Computed values

Crystal & Case & Method & Remark & Stable charge with the Fermi level at the VBM of monoclinic ZrO2 [e] & Stable charge with the Fermi level at the CBM of monoclinic ZrO2 [e] \\
\hline
O vacancy near the interface of monoclinic ZrO2(001) on amorphous SiO2 & 1.8 Å into the monoclinic ZrO2 from interface 2, at a site bonded to 3 Zr & r2SCAN meta-GGA & one site in one model; shallow levels aren't counted & 2 & 0.00 \\